crystal  system  method  remark  zero-point-corrected log10 of the reverse reaction rate in s⁻¹ at 125 °C  zero-point-corrected log10 of the reverse reaction rate in s⁻¹ at 400 °C
threefold-coordinated Ge with two Si and one Ge neighbours and an unpaired dangling bond, near SiO₂ on relaxed Si₀.₅Ge₀.₅(001)  1.4 Å into the Si0.5Ge0.5 from interface 1, total charge +1, reaction: Ge-H → bare Ge + H in a nearby bond  r2SCAN + transition-state theory with a kT/h prefactor  one path at one site in one model; the same calculation in HSE06 missed its lab check  7.7  10.0
an O vacancy near the interface of orthorhombic HfO2(100) on amorphous SiO2  5.0 Å into the amorphous SiO2 from interface 1, total charge 0, reaction: Si-Si + H2O → Si-OH + H-Si  RPBE + transition-state theory with a kT/h prefactor  one path at one site in one model; may include a change elsewhere in the stack; the products have a lower arrangement; not checked against measurements  -15.9  -3.9